r²SCAN+rVV10 run on single Rh adatom on clean RuAl(110) (remark: this method missed its lab check on metal adatoms; the program warned about an electronic state; the slab's magnetism may be an artefact) finished: adatom binding energy relative to the free atom (negative = bound) = -4.951 eV
PBEsol ΔSCF on r²SCAN+rVV10 geometries run on am-SiO2 with a surface OH concentration of 4.1 per nm², C atom (in a molecule with no bond to the surface; bonded to 2 H, O and C) of intact adsorbed SiMe3(OEt), surface coverage 0.69 nm⁻² (remark: its lab check passed, but had no case like this; one small patch, and a learned potential made the glass; the surface is metastable, as it has a lower form) finished: C 1s binding energy (referenced to the vacuum level of the adsorbate-free surface, calibrated to one measured line) = 291.91 eV
rev-vdW-DF2 run on In in place of one Cu atom 5.4 Å below the Cu(100) surface finished: h_In above the clean-surface top atomic plane = -5.28 angstrom, off-site displacement of In = 0.08 angstrom, closest indium–copper contact distance = 2.61 angstrom, Bader charge on In = 0.37 e, largest atomic displacement in the host lattice = 0.18 angstrom
PBEsol on r²SCAN geometries run on an extra Ag atom in amorphous TiSi, relaxed from the largest voids, mean over sites (remark: not checked against measurements; a learned potential made the glass) finished: solution energy referenced to bulk Ag = 1.08 eV